Simulation summary

[r2SCAN] B2SeS (P63mc, #186): average volume per atom = 15.9 Å³/atom